Simulation summary

When HfNb$_2$Se$_6$ in P$\bar{3}$1m, #162 is calculated with DFT (r2SCAN), the calculated band gap is 0.0 eV.
When Li$_6$PO$_5$I in F$\bar{4}$3m, #216 is calculated with DD-r2SCANH, the calculated band gap is 8.7 eV.
When ordered Ba$_{0.25}$Sr$_{0.5}$Ca$_{0.25}$O in Cmmm, #65 (-1.6% biaxial strain parallel to (001)) is calculated with MVS, the calculated band gap is 3.3 eV.
When NaHf$_2$N$_3$ in P$\bar{3}$m1, #164 (+1% (0001) biaxial strain, out-of-plane dimension fixed) is calculated with M06, the calculated band gap is 3.8 eV.
When Cl in Cmce, #64 (at p = 8 GPa) is calculated with HSE06+D3, the calculated band gap is 4.0 eV.
When NbS in P$\bar{6}$m2, #187 is calculated with GW (G0W0@PBE), the calculated band gap is 0.0 eV.
We ran hybrid DFT (HSE06) on InGaAl2O6 in R-3 and found that its calculated band gap is 5.0 eV.
We ran DFT (r2SCAN) on LaRh2Si2C in I4/mmm and found that its calculated band gap is 0.0 eV.
We ran SOGGA on Sr$_2$AuSb in I4/mmm, #139 and found that its calculated band gap is 0.4 eV.
We ran RS-DDH+SOC on Ag$_2$BiGaTe$_4$ in I$\bar{4}$, #82 and found that its calculated band gap is 0.8 eV.
When NbPd2 in Fmmm is calculated with WC, the calculated band gap is 0.0 eV.
When NaGeAs in P3m1 is calculated with sX-LDA, the calculated band gap is 0.4 eV.